Calculations on an interstitial N solute at the symmetric Σ5 (210) grain boundary with tilt axis [001] in CsCl-structure RuAl (0.84 solutes per nm² of boundary) with DFT (PBEsol) (remark: not checked against measurements) yield a segregation energy from the same sort of site in bulk RuAl (negative if bound) (most stable site) of -0.16 eV.